## Sc2In2GaN5 (Immm)
r2SCAN results
remark: doubtful
hole effective mass m_h* harmonically averaged over directions: 0.497 m_0

## Ag2AuRbSe2 (C2/m)
AM05 results
hole effective mass m_h* harmonically averaged over directions: 0.523 m_0
frequency of the highest optical mode at Γ in the computed cell: 261.2 cm⁻¹
mixing energy relative to RbAg3Se2 and RbAu3Se2 in the P-3m1 structure: -13.27 meV/atom